sulvanite-type Cu3Te4V, neutral tellurium monovacancy, in the tellurium-rich limit; r²SCAN+rVV10; formation energy without structural relaxation 3.74 eV; total magnetic moment change ΔM 0.0 μ_B
intermetallic SrPt2 (space group Fd-3m), neutral strontium monovacancy, in the strontium-rich limit; r2SCAN; formation energy without structural relaxation 2.73 eV; total magnetic moment change ΔM 0.0 μ_B
ErPdSn (space group P-62m), neutral Pd vacancy, site 1a at 0 0 0, Pd-rich; r2SCAN; formation energy without structural relaxation 2.18 eV; change in total magnetic moment excluding 4f moments 0.0 μ_B
silver zinc aluminum selenide (AgZn2AlSe4) (space group I-42m), neutral aluminum monovacancy, in the aluminum-rich limit; r2SCAN; formation energy without structural relaxation 5.40 eV; total magnetic moment change ΔM 1 μ_B
rocksalt CTi, neutral titanium monovacancy, in the titanium-rich limit; r2SCAN; formation energy without structural relaxation 9.79 eV; total magnetic moment change ΔM 0.0 μ_B
LaAlSn (space group I41md), neutral La vacancy, La-rich; r2SCAN; formation energy without structural relaxation 3.78 eV
Dy(SeO3)Cl (space group Pnma), neutral O vacancy, site 4c at 0.25 0.25 0.82, O-rich; r2SCAN; formation energy without structural relaxation 3.50 eV; change in total magnetic moment excluding 4f moments 0.0 μ_B
Hf2CuSi4 (space group Cmcm), neutral Hf vacancy, site 4c at 0 0.05 0.25, Hf-rich; r2SCAN; formation energy without structural relaxation 4.24 eV; total magnetic moment change ΔM 0.0 μ_B